Simulation summary

We ran r2SCAN+rVV10 on LiTl2PS4 in Fddd and found that its EFG Vzz (P) is -0.30 ×10²¹ V/m², its asymmetry parameter η of the P EFG tensor is 0.02, its EFG Vzz (S) is 17.3 ×10²¹ V/m², its asymmetry parameter η of the S EFG tensor is 0.08, its S quadrupolar coupling constant CQ (absolute value) is 29.0 MHz and its maximum sulfur nuclear quadrupole resonance (NQR) frequency is 14.5 MHz.